Computed values

gaseous ReH3 (name: rhenium trihydride) was studied in G0W0@ωB97X-D3(BJ)//ωB97X-D3(BJ) (remark: not checked against measurements; a ground state's spin is unsure), where its binding energy of occupied level 7, counted from the highest, with levels of like energy grouped equals 11.8 eV, its binding energy of occupied level 8, counted from the highest, with levels of like energy grouped equals 12.7 eV, its binding energy of occupied level 9, counted from the highest, with levels of like energy grouped equals 13.1 eV and its binding energy of occupied level 10, counted from the highest, with levels of like energy grouped equals 14.0 eV. gaseous TaBr5 (name: tantalum pentabromide) was studied in G0W0@ωB97X-D3(BJ)//ωB97X-D3(BJ) (remark: not checked against measurements), where its binding energy of occupied level 7, counted from the highest, with levels of like energy grouped equals 14.1 eV, its binding energy of occupied level 8, counted from the highest, with levels of like energy grouped equals 23.9 eV, its binding energy of occupied level 9, counted from the highest, with levels of like energy grouped equals 24.4 eV and its binding energy of occupied level 10, counted from the highest, with levels of like energy grouped equals 24.8 eV. gaseous RhOBr (name: bromooxorhodium) was studied in G0W0@ωB97X-D3(BJ)//ωB97X-D3(BJ) (remark: not checked against measurements), where its binding energy of occupied level 7, counted from the highest, with levels of like energy grouped equals 10.9 eV, its binding energy of occupied level 8, counted from the highest, with levels of like energy grouped equals 11.5 eV, its binding energy of occupied level 9, counted from the highest, with levels of like energy grouped equals 12.1 eV, its binding energy of occupied level 10, counted from the highest, with levels of like energy grouped equals 12.1 eV, its binding energy of occupied level 11, counted from the highest, with levels of like energy grouped equals 12.5 eV and its binding energy of occupied level 12, counted from the highest, with levels of like energy grouped equals 13.4 eV. Within G0W0@ωB97X-D3(BJ)//ωB97X-D3(BJ), gaseous Ta(OMe)4 (name: tetramethoxotantalum) (remark: not checked against measurements) is found to have a binding energy of occupied level 7, counted from the highest, with levels of like energy grouped of 14.6 eV, a binding energy of occupied level 8, counted from the highest, with levels of like energy grouped of 15.1 eV, a binding energy of occupied level 9, counted from the highest, with levels of like energy grouped of 15.3 eV, a binding energy of occupied level 10, counted from the highest, with levels of like energy grouped of 15.3 eV, a binding energy of occupied level 11, counted from the highest, with levels of like energy grouped of 15.7 eV and a binding energy of occupied level 12, counted from the highest, with levels of like energy grouped of 16.1 eV.